Ga at an Ti site in a-Ti₄₂Si₈N₅₀, mean over sites
functional: r²SCAN
remark: not checked against measurements; a learned potential made the glass; other atoms move most in some hops; only 2 sites gave a value; sites were chosen for an easy hop of the host's atom
activation energy of the vacancy hop relative to that of Ti itself (difference in barriers minus vacancy binding): -0.34 eV